- Rb2Ru2Re4Te11 (C2/c): DFT-r2SCAN density 7.44 g/cm³, energy above competing phases 80 meV/atom, cohesive energy 4.01 eV/atom
- V2BeB5 (Cm): DFT-r2SCAN density 4.26 g/cm³, energy above competing phases 127 meV/atom, cohesive energy 5.99 eV/atom, states at Fermi level 0.23 per eV per atom
- TiWRe2 (Fm-3m): DFT-r2SCAN density 16.58 g/cm³, energy above competing phases -70 meV/atom, cohesive energy 7.33 eV/atom, states at Fermi level 0.27 per eV per atom
- Ca2Lu3N4 (C2/m): DFT-r2SCAN density 7.66 g/cm³, energy above competing phases 83 meV/atom, cohesive energy 5.60 eV/atom
- Cu2GaAlSe4 (I-4): DFT-r2SCAN density 5.17 g/cm³, energy above competing phases 1 meV/atom, cohesive energy 3.71 eV/atom
- Re6OsIr (Pmm2): DFT-r2SCAN density 21.48 g/cm³, energy above competing phases 16 meV/atom, cohesive energy 7.70 eV/atom, states at Fermi level 0.70 per eV per atom
- Ta7W (Pm-3): DFT-r2SCAN density 16.62 g/cm³, energy above competing phases 61 meV/atom, cohesive energy 7.93 eV/atom, states at Fermi level 1.17 per eV per atom
- SrRh2B2 (I4/mmm): DFT-PBEsol density 6.71 g/cm³, energy above competing phases 29 meV/atom, states at Fermi level 0.15 per eV per atom